First-principles data

## iridium palladium silicide IrPdSi2 (space group P2_1/m)
mBEEF results
formation energy: -0.65 eV per atom

## niobium cobalt telluride NbCo2Te3 (space group P2_1/m), isolated sheet, 1-layer-thick film
rVV10 results
formation energy: -0.11 eV per atom

## MoFe4 (space group I4/m)
r2SCAN meta-GGA results
remark: doubtful: it includes the strain energy of another functional's geometry
formation energy: 0.09 eV per atom

## Al2Ga3P3Sb2 (space group Imm2)
r2SCAN meta-GGA results
formation energy: -0.42 eV per atom